DFT results

## trigonal W$_2$Mo$_4$C$_5$Si (P3m1)
GGA-PBEsol results
density of states within about 0.4 eV of the Fermi energy: 0.347 states/eV per atom
Hill shear modulus: 213.3 GPa
VRH-averaged elastic modulus E: 530.0 GPa
elastic constant C$_{11}$: 562.9 GPa
elastic constant C$_{12}$: 223.2 GPa
elastic constant C$_{13}$: 203.5 GPa

## Ir2In2B (Immm), at 1.5 GPa
AM05 results
density of states within about 0.2 eV of the Fermi energy: 0.319 states/eV per atom

## Ag2CdGeSe3Te (Cm), +1.6% biaxial strain in the (010) plane
HSEsol results
calculated energy band gap: 0.58 eV

## CaAu2Ge2 (I4/mmm)
HISS results
remark: without LO-TO splitting
highest Γ-point phonon frequency: 260 cm⁻¹

## PtZn2Ga (P63/mmc)
BLYP results
density of states within about 0.2 eV of the Fermi energy: 0.228 states/eV per atom

## hexagonal LaRh$_3$Al$_2$ intermetallic (P6/mmm)
GGA-PBEsol results
compression modulus: 150 GPa

## monoclinic Pb$_6$Bi$_3$IBr$_2$ (C2/m)
r²SCAN results
Pb-site bond length averaged over the 6 nearest neighbours: 3.304 Å

## tetragonal Zn$_4$As$_2$IBr (I$\bar{4}$), -0.8% biaxial strain in the (100) plane
r²SCAN results
frequency of the lowest Γ-point optical mode (negative values denote imaginary frequencies): 31.14 cm⁻¹
ε$_∞$ (isotropic average): 6.670
static refractive index n(0) averaged over directions: 2.583